Calculated properties

Calculations on Ti₂RuO₅ (Pmn2₁, No. 31) with r2SCAN+U yield a mass per unit volume of 5.40 g/cm^3, an energy above the convex hull of competing phases of 54 meV atom⁻¹ and a density of states at the Fermi level of 0.16 per eV per atom.
With r2SCAN+rVV10, we obtain for Ga₃Se₄ (P2/c, No. 13) a total magnetic moment per atom of 0.00 Bohr magnetons per atom.
Calculations on the Ga₂Te₃(130) surface (Imm2, No. 44) with r²SCAN yield an ionisation energy of 5.61 eV.
With PBEsol+DMFT at 600 K with a fixed double counting, paramagnetic, we obtain for Ni₄V₄SbTe₇ (Pm, No. 6) (double counting: fixed, bands: pbesol, kelvin: 600) a DMFT spectral gap in the paramagnetic state of 0.0 eV, a mass renormalisation factor within DMFT of 1.70, a Sommerfeld coefficient γ per formula unit from DMFT of 56.7 mJ/(mol K²), a largest PM-state long-lived site magnetic moment along one axis calculated with DMFT of 0.95 μB and a largest single-axis instantaneous local moment from dynamical mean-field theory of 2.17 μB.
Calculations on In3WO6 (C2221) with r²SCAN yield a total magnetic moment per atom of 0.00 Bohr magnetons per atom.
With r2SCAN+U, we obtain for Cs₂BaFeI₅F (Cm, No. 8) a volume per atom of 41.8 Å^3/atom.
With r²SCAN, we obtain for Ti3Ag2Ge3 (Cmcm) a mass per unit volume of 7.08 g/cm^3, an energy above the convex hull of competing phases of 255 meV atom⁻¹, an E_coh per atom of 4.17 eV atom⁻¹ and a density of states at the Fermi level of 0.53 per eV per atom.
Calculations on Ba₂MoSnAs₄ (P4₂/mcm, No. 132) with r²SCAN yield a mass per unit volume of 5.66 g/cm^3, an energy above the convex hull of competing phases of 219 meV atom⁻¹, an E_coh per atom of 3.67 eV atom⁻¹ and a density of states at the Fermi level of 0.33 per eV per atom.
Calculations on MnZrN₂ (P3m1, No. 156) with r²SCAN yield a mass per unit volume of 5.79 g/cm^3, an energy above the convex hull of competing phases of 9 meV atom⁻¹ and an E_coh per atom of 5.91 eV atom⁻¹.
With HSE, we obtain for chalcopyrite MgSiAs₂ a formation energy per atom of -0.39 eV atom⁻¹.
Calculations on LuCoTl₂ (Pmma, No. 51) with r²SCAN yield a mass per unit volume of 11.95 g/cm^3, an energy above the convex hull of competing phases of 59 meV atom⁻¹, an E_coh per atom of 3.43 eV atom⁻¹ and a density of states at the Fermi level of 0.55 per eV per atom.
With r2SCAN+DMFT at 600 K, we obtain for CuSiO₃ (P1̄, No. 2) (double counting: following, bands: r2scan, kelvin: 600) a smaller of the magnetic-ion shares of the valence and conduction band edge states in DMFT, taken as 0 when no gap exists or a wide band sets it of 60 %.
Calculations on Cu2IrO5 (C2/c) with r²SCAN yield a volume per atom of 10.2 Å^3/atom.
Calculations on HgCd₃S₄ (Pm3̄m, No. 221) with r2SCAN+rVV10 yield a volume per atom of 20.2 Å^3/atom.
Calculations on Ga₂Sn₂O₅ (Pnma, No. 62) with r2SCAN+rVV10 yield a total magnetic moment per atom of 0.00 Bohr magnetons per atom.
Calculations on the HfNbMn₄(101̄0) surface (P6₃mc, No. 186) with r²SCAN yield a work function Φ of 3.99 eV.